{"formula": "Co on ZnSe(001)", "xc": "r2SCAN with HSE06 band edges", "remark": "this method failed a lab check: a barrier's change between two contacts on one III–V crystal; this method failed a lab check: a barrier's change between two nitrides or other such compounds on Si or Ge", "Schottky barrier Φ_n [eV]": 1.77, "Schottky barrier Φ_p [eV]": 0.518, "experiment": "Co on ZnSe: Schottky barrier for electrons = 1.72 eV"}
{"formula": "single-layer ZrS3/Ag(111)", "xc": "r2SCAN+rVV10 with HSE06 band edges", "remark": "this method failed a lab check: a barrier's change between two contacts, against spectra", "Schottky barrier Φ_n [eV]": 0.0464, "Schottky barrier Φ_p [eV]": 1.98}
{"formula": "GaGeTe(0001) contacted by Ta(111)", "xc": "r2SCAN+rVV10 with HSE06 band edges", "remark": "this method failed a lab check: a barrier's change between two metals on one substrate", "Schottky barrier Φ_n [eV]": 0.808, "Schottky barrier Φ_p [eV]": -0.00398}
{"formula": "SrZn2As2(10-11) contacted by CuAl(11-2)", "xc": "r2SCAN+rVV10 with HSE06 band edges", "remark": "this method failed a lab check: a barrier's change between two metals on one substrate", "Schottky barrier Φ_n [eV]": 0.757, "Schottky barrier Φ_p [eV]": 0.330}
{"formula": "Pnma Cr3C2(100) on P63/mmc MoSe2(0001)", "xc": "r2SCAN+rVV10 with HSE06 band edges", "remark": "this method failed a lab check: a barrier's change between two metals on one substrate", "Schottky barrier Φ_n [eV]": 0.585, "Schottky barrier Φ_p [eV]": 0.816}
{"formula": "PrNbO4(010) contacted by Pt(111)", "xc": "r2SCAN+rVV10 with HSE06 band edges", "remark": "this method failed a lab check: a barrier's change between two metals on one substrate; 4f levels left out", "Schottky barrier Φ_n [eV]": 1.67, "Schottky barrier Φ_p [eV]": 3.57}
{"formula": "Ba2ZnN2(001) contacted by AuZn(110)", "xc": "r2SCAN+rVV10 with HSE06 band edges", "remark": "this method failed a lab check: a barrier's change between two metals on one substrate", "Schottky barrier Φ_n [eV]": 0.964, "Schottky barrier Φ_p [eV]": 0.220}
{"formula": "monolayer MoTe2 on Os(0001)", "xc": "r2SCAN+rVV10 with HSE06 band edges", "remark": "this method failed a lab check: a barrier's change between two contacts, against spectra", "Schottky barrier Φ_n [eV]": 0.733, "Schottky barrier Φ_p [eV]": 0.643}
{"formula": "HgCdO2(100) contacted by Y5Si3(10-10)", "xc": "r2SCAN+rVV10 with HSE06 band edges", "remark": "this method failed a lab check: a barrier's change between two metals on one substrate", "Schottky barrier Φ_n [eV]": -0.348, "Schottky barrier Φ_p [eV]": 2.20}
{"formula": "InGa3N4(010) [wurtzite (11-20)] contacted by NdCd(110)", "xc": "r2SCAN+rVV10 with HSE06 band edges", "remark": "this method failed a lab check: a barrier's change between two metals on one substrate; 4f levels left out", "Schottky barrier Φ_n [eV]": 0.231, "Schottky barrier Φ_p [eV]": 1.96}
{"formula": "AlInP2(100) [zincblende (110)] contacted by monoclinic MoO2(10-1)", "xc": "r2SCAN+rVV10 with HSE06 band edges", "remark": "this method failed a lab check: a barrier's change between two metals on one substrate", "Schottky barrier Φ_n [eV]": 1.28, "Schottky barrier Φ_p [eV]": 0.902}
{"formula": "CaCl2(010) contacted by Pb(111), fit 3", "xc": "r2SCAN+rVV10 with HSE06 band edges", "remark": "this method failed a lab check: a barrier's change between two metals on one substrate", "Schottky barrier Φ_n [eV]": 2.43, "Schottky barrier Φ_p [eV]": 4.61}
{"formula": "Sb(0001) bonded to SrHfO3(001)", "xc": "r2SCAN+rVV10 with HSE06 band edges", "Schottky barrier Φ_n [eV]": 2.19}
{"formula": "BiInO3(010) contacted by VN(100), fit 3", "xc": "r2SCAN+rVV10 with HSE06 band edges", "remark": "this method failed a lab check: a barrier's change between two metals on one substrate", "Schottky barrier Φ_n [eV]": 1.54, "Schottky barrier Φ_p [eV]": 2.30}
{"formula": "SrTe(100) contacted by TaMoN(001)", "xc": "r2SCAN+rVV10 with HSE06 band edges", "remark": "this method failed a lab check: a barrier's change between two metals on one substrate", "Schottky barrier Φ_n [eV]": 0.157, "Schottky barrier Φ_p [eV]": 2.04}
{"formula": "BPO4(100) contacted by RuAl(100)", "xc": "r2SCAN+rVV10 with HSE06 band edges", "remark": "this method failed a lab check: a barrier's change between two metals on one substrate", "Schottky barrier Φ_n [eV]": 1.85, "Schottky barrier Φ_p [eV]": 7.79}
{"formula": "single-layer GaTe/Rh(110)", "xc": "r2SCAN+rVV10 with HSE06 band edges", "remark": "the sheet didn't stay whole; this method failed a lab check: a barrier's change between two contacts, against spectra", "Schottky barrier Φ_n [eV]": 0.851, "Schottky barrier Φ_p [eV]": 1.27}
{"formula": "single-layer HfSe2/AuAl2(111)", "xc": "r2SCAN+rVV10 with HSE06 band edges", "remark": "this method failed a lab check: a barrier's change between two contacts, against spectra", "Schottky barrier Φ_n [eV]": 0.228, "Schottky barrier Φ_p [eV]": 0.908}
{"formula": "CuBS2(103) contacted by Ti6O(0001)", "xc": "r2SCAN+rVV10 with HSE06 band edges", "remark": "this method failed a lab check: a barrier's change between two metals on one substrate", "Schottky barrier Φ_n [eV]": 1.45, "Schottky barrier Φ_p [eV]": 1.28}
{"formula": "W(110) bonded to Ta2O5(111)", "xc": "r2SCAN+rVV10 with HSE06 band edges", "Schottky barrier Φ_n [eV]": 1.09, "experiment": "W on Ta2O5 (amorphous): Schottky barrier for electrons = 0.88 eV (film, effective barrier, top interface, sputtered W on Ta2O5, I-V temperature dependence)"}
{"formula": "a-Ca0.6Zr0.4O1.02N0.25 in contact with GaN", "xc": "r2SCAN with hybrid band edges", "remark": "a learned potential made the glass; this method failed a lab check: barrier for electrons", "conduction-band edge of Ca0.6Zr0.4O1.02N0.25 above that of GaN [eV]": 1.50}
{"formula": "Im-3m Mo(100) on R-3m B(01-12)", "xc": "r2SCAN+rVV10 with HSE06 band edges", "remark": "this method failed a lab check: a barrier's change between two metals on one substrate", "Schottky barrier Φ_n [eV]": 1.26, "Schottky barrier Φ_p [eV]": 0.792}
{"formula": "single-layer ZrNCl/HfTe2", "xc": "r2SCAN+rVV10 with HSE06 band edges", "remark": "this method failed a lab check: a barrier's change between two contacts, against spectra", "Schottky barrier Φ_n [eV]": 0.371, "Schottky barrier Φ_p [eV]": 2.51}
{"formula": "Ni(111) on WO3(−101) (monoclinic tungsten trioxide structure)", "xc": "r2SCAN+rVV10 with HSE06 band edges", "Schottky barrier Φ_n [eV]": 0.0141}